DFT results

Task: estimate the GGA-PBEsol result for aluminum on a lattice site (Al_Mo) in bcc molybdenum (remark: this method missed its lab check).
Answer: ΔE_f at a hydrostatic volume change ΔV/V_0 = -1.5% -37 meV, ΔE_f at a hydrostatic volume change ΔV/V_0 = +1.5% 30 meV, change in defect formation energy at -2% biaxial strain in the (110) plane -61 meV, change in defect formation energy at +2% biaxial strain in the (110) plane 38 meV, ΔE_f at -1% strain under uniaxial stress along [100] -15 meV and ΔE_f at +1% strain under uniaxial stress along [100] 7 meV

Q: What does r2SCAN+rVV10 give for a T-phase (P42/nmc) HfO2 (112) film with 16 layers of metal ions and vacuum on both sides (indices based on a 3.6 × 3.6 × 5.2 Å unit cell, bare surfaces, symmetry preserved) (remark: not checked against measurements; keeps its phase only while its symmetry is held)?
A: The effective coordination number (ECoN) of cation layer 7, counted from the surface (average of the two surfaces) is 6.8 and the effective coordination number (ECoN) of cation layer 8, counted from the surface (average of the two surfaces) is 6.8.

Task: estimate the HISS result for O at an interstitial site in a-Ga2O3 (site whose q = 0 relaxed structure is a peroxide, Ga–O distances 1.92 and 2.08 Å to one O and 1.89 and 2.10 Å to its partner, n-type limit with E_F at the CBM, ½O2 reservoir) (remark: a learned potential made the glass; not checked against measurements, and a related check on crystals missed; one site in one model; includes a lasting rearrangement of the glass).
Answer: defect formation energy, q = -2 -2.88 eV

Q: What does harmonic transition-state theory on RPBE//rev-vdW-DF2 give for the elementary step SiFN(CH3)2* + * → SiN(CH3)2* + F* on NbSi2(10-12) with Si termination?
A: The base-10 logarithm of the forward reaction rate constant in s⁻¹ at 200 °C is 5.8, the base-10 logarithm of the forward reaction rate constant in s⁻¹ at 300 °C is 7.3, the base-10 logarithm of the forward reaction rate constant in s⁻¹ at 400 °C is 8.3 and the common logarithm of the rate constant of the back reaction in s⁻¹ per site, at 300 °C and unit coverages is 3.7.

Q: What does GGA-PBEsol give for Sr-site-substituted SrZrO3 in the perovskite structure (4 Ba per 8 f.u.) (one SQS realization, cell and positions fully optimized at 0 GPa, Pmm2, axes a_pc ≤ b_pc ≤ c_pc) (remark: the same calculation in r2SCAN+rVV10 missed its lab check)?
A: The polar soft-mode frequency ω_SM along a is 27 cm⁻¹, the frequency of the soft mode polarized along b is 68 cm⁻¹, the soft-mode wavenumber along c is 62 cm⁻¹, the soft-mode dielectric strength normalised to the sum over all polar phonons (E ∥ a) is 0.30, the relative contribution of the soft mode to the lattice dielectric constant along b is 0.13 and the soft-mode fraction of the ionic dielectric tensor component ε_ion,cc is 0.21.

Task: estimate the RPBE result for P substituting for Ni at the (101) twin boundary in MnP-type NiSi (one solute atom per 1.01 nm²) (remark: not checked against measurements; the fracture surfaces are metastable).
Answer: ΔW_sep per solute atom (Rice-Wang), as-cleaved solute site, negative for embrittlement -1.36 eV

Task: estimate the HISS result for V_O–2H complex near the interface of a-Al2O3 on a-InGaZnO4 (0.2 Å into the a-InGaZnO4 from interface 1) (remark: one site in one model; a lower structure may be missing; the passivant doesn't stay bonded at the defect; an unsure charge correction; its depth differs with its charge; not checked against measurements).
Answer: E_reaction (passivation, H2 reservoir) at E_F = E_midgap of amorphous InGaZnO4, negative for exothermic -3.38 eV

Task: estimate the PBEsol ΔSCF on r2SCAN geometries result for a Zr atom (bonded to 5 O at 2.01 to 2.46 Å and 1 Pt at 2.67 Å; 2.5 Å into the amorphous ZrO2 from the electrode's outer plane) in a stack of amorphous ZrO2 film between (111)-oriented platinum electrodes (remark: atoms' shifts narrowly missed their lab check; one small model of the interface; the shift's zero is unsure by a few tenths of an eV).
Answer: zirconium 3d binding energy minus its average over the amorphous ZrO2 region 3 to 5.5 Å away from the metal -0.08 eV, Zr 3d binding energy shift due to initial-state effects, relative to the mean over Zr atoms in the amorphous ZrO2 lying 3 to 5.5 Å from the metal 0.32 eV and final-state term of ΔE_B(Zr 3d) relative to the mean line 3–5.5 Å from the metal in a-ZrO2 -0.40 eV

Q: What does r2SCAN+rVV10//rev-vdW-DF2 give for the (10-11) facet of hexagonal vanadium disilicide (VSi2) (No. 180) (outer planes as cut: Si/Si2/Si/VSi at depths of 0.0/0.6/1.2/1.7 Å) (remark: not checked against measurements)?
A: The vacuum work function is 5.12 eV.
As measured, VSi2 (P6222) has a work function of 3.2 eV (298 K).

Task: estimate the r²SCAN result for interstitial Co in amorphous HfSiO4 (charge state +1, ground-state site in each structural model, averaged over models) (remark: this method missed its lab check; a learned potential made the glass).
Answer: nearest-neighbour distance from Co 1.96 angstrom

Task: estimate the optB86b-vdW on r2SCAN geometries result for dissolved Ru in MoSi2 (I4/mmm) (rich limits set by the pure elements or spontaneous vacancies, ignoring other compounds) (remark: the same calculation in r2SCAN missed its lab check; may not be converged with the cell's size; this route is in doubt).
Answer: activation energy for Mo-vacancy-mediated diffusion at equilibrium under Mo-rich conditions, referenced to the most stable site 9.32 eV and equilibrium E_a for Mo-vacancy-assisted diffusion from the ground-state site, Si-rich 7.94 eV

Q: What does LAK on r2SCAN geometries give for an In atom (neighbours O at 2.05, 2.17, 2.18, 2.19, 2.29 and 2.60 Å; nearest metal Zn at 3.14 Å; 4.47 Å from the defect) at an O vacancy (charge +1; the missing O was bonded to 2 Ga and 1 Zn; nearest metals Ga at 1.8 Å, Ga at 1.8 Å, Zn at 2.2 Å, Ga at 3.2 Å and In at 3.4 Å) in amorphous InGaZnO4 with a low mass density of 5.24 g cm⁻³ (remark: a learned potential made the glass; this form is never the stable one in HSE06)?
A: The local s spin magnetization inside the PAW sphere is 0.003 electrons, the p-orbital spin population in the atom's PAW sphere is 0.002 electrons and the d spin density integrated over the atom's PAW sphere is 0.001 electrons.